DFT results

Crystal & Space group & Theory & Result \\
\hline
tetragonal Zr2Ag & I4/mmm, tetragonal & r2SCAN & dNN(Zr–Ag) 3.02 Å \\
tetragonal HfZrMnRu & P4mm, tetragonal & r2SCAN & dNN(Hf–Ru) 2.78 Å; dNN(Zr–Ru) 2.82 Å; dNN(Hf–Mn) 2.85 Å \\
monoclinic BaLaCuTe3 & P21/m, monoclinic & r²SCAN+rVV10 & dNN(Cu–Te) 2.66 Å; dNN(La–Te) 3.13 Å; dNN(Ba–Te) 3.47 Å \\
orthorhombic BaCa10Mg2 & Fmmm, orthorhombic & r2SCAN & dNN(Ca–Mg) 3.51 Å; shortest Ca–Ca bond length 3.53 Å; dNN(Ba–Ca) 4.40 Å \\
Hf3Co2Zn & P4/mmm & r2SCAN & dNN(Hf–Co) 2.74 Å; dNN(Hf–Zn) 2.84 Å \\
monoclinic Tl2PbHgBr4 & C2/m, monoclinic & r²SCAN+rVV10 & dNN(Pb–Br) 2.99 Å; dNN(Tl–Br) 3.19 Å; dNN(Tl–Hg) 3.37 Å \\
CaRhAuGa2 & P4/nmm & r2SCAN & dNN(Rh–Ga) 2.40 Å; dNN(Au–Ga) 2.62 Å; dNN(Ca–Ga) 3.29 Å \\
tetragonal ScZrV2Sb2 & I4mm, tetragonal & r2SCAN & dNN(V–Sb) 2.80 Å; dNN(Zr–Sb) 2.90 Å; dNN(Sc–Sb) 2.91 Å \\
monoclinic BaIn3Ge2 & C2/m, monoclinic & r2SCAN & dNN(In–Ge) 2.75 Å; dNN(Ba–Ge) 3.44 Å \\
La7RuPt4 & Cm & r2SCAN & dNN(La–Ru) 2.71 Å; dNN(La–Pt) 2.93 Å \\
rhombohedral Li4Tm3YS8 & R-3m, rhombohedral & r2SCAN & dNN(Tm–S) 2.69 Å; dNN(Li–S) 2.70 Å; dNN(Y–S) 2.72 Å \\
rhombohedral KNa2AlH6 & R3, rhombohedral & r2SCAN & dNN(Al–H) 1.76 Å; dNN(Na–H) 2.17 Å; dNN(K–H) 2.46 Å \\
MgRh4 & I4/m & r2SCAN & shortest Rh–Rh bond length 2.64 Å; dNN(Mg–Rh) 2.70 Å \\
monoclinic NaSi & C2/c, monoclinic & r2SCAN & shortest Si–Si bond length 2.38 Å; dNN(Na–Si) 2.86 Å \\
orthorhombic VRhIr2 & Ama2, orthorhombic & r2SCAN & dNN(V–Ir) 2.65 Å; shortest Rh–Rh bond length 2.66 Å \\
LiTlBaBr4 & P21/m & r²SCAN+rVV10 & dNN(Li–Br) 2.44 Å; dNN(Ba–Br) 3.20 Å; dNN(Tl–Br) 3.23 Å \\
tetragonal MnPaSi2O8 & I-4m2, tetragonal & r²SCAN+U & dNN(Si–O) 1.61 Å; dNN(Mn–O) 2.11 Å; dNN(Pa–O) 2.14 Å \\
rhombohedral Ca6EuO(PO4)4 & R-3m, rhombohedral & r2SCAN & dNN(P–O) 1.53 Å; dNN(Ca–O) 2.35 Å; dNN(Eu–O) 2.78 Å \\
triclinic C9H10N4O2S & P-1, triclinic & r²SCAN+rVV10 & dNN(H–N) 1.01 Å; dNN(C–H) 1.08 Å; dNN(O–N) 1.23 Å; dNN(C–N) 1.30 Å; shortest C–C bond length 1.38 Å; dNN(C–S) 1.68 Å \\
tetragonal TbPdSb2 & P4/nmm, tetragonal & r2SCAN & dNN(Pd–Sb) 2.69 Å; shortest Sb–Sb bond length 3.13 Å; dNN(Tb–Sb) 3.24 Å \\
antifluorite Na2Po & - & r²SCAN+rVV10 & dNN(Na–Po) 3.21 Å \\
BaYAgS3 & C2/m & r²SCAN+rVV10 & dNN(Ag–S) 2.56 Å; dNN(Y–S) 2.75 Å; dNN(Ba–S) 3.06 Å \\
Ba2Cu2IrO6 & R-3m & r2SCAN & dNN(Cu–O) 1.86 Å; dNN(Ir–O) 1.97 Å; dNN(Ba–O) 2.74 Å \\
tetragonal LaZnAs2 & P4/nmm, tetragonal & r2SCAN & dNN(Zn–As) 2.58 Å; shortest As–As bond length 2.94 Å; dNN(La–As) 3.05 Å \\
KCoUSe3 & Cmcm & r²SCAN+rVV10 & dNN(Co–Se) 2.40 Å; dNN(U–Se) 2.82 Å; dNN(K–Se) 3.26 Å \\
orthorhombic NiSc6S4 & Cmcm, orthorhombic & r2SCAN & dNN(Sc–S) 2.56 Å; dNN(Ni–Sc) 2.59 Å \\
tetragonal Sr2Rh5InB2 & P4/mbm, tetragonal & r2SCAN & dNN(Rh–B) 2.20 Å; dNN(Sr–B) 2.88 Å; dNN(Rh–In) 2.89 Å \\
ZnNi4O6 & Cmcm & r²SCAN+U & dNN(Ni–O) 1.91 Å; dNN(Zn–O) 2.01 Å \\
cubic PuSb4O12 & Im-3, cubic & r2SCAN & dNN(Sb–O) 1.97 Å; dNN(Pu–O) 2.52 Å \\
BaZnAl & P-6m2 & r2SCAN & dNN(Zn–Al) 2.57 Å; dNN(Ba–Zn) 3.67 Å \\
monoclinic ScPt2Si2 & C2/m, monoclinic & r2SCAN & shortest Si–Si bond length 2.35 Å; dNN(Pt–Si) 2.43 Å; dNN(Sc–Si) 2.87 Å \\
TaNb2As & I-4 & r2SCAN & dNN(Nb–As) 2.61 Å; dNN(Ta–As) 2.62 Å \\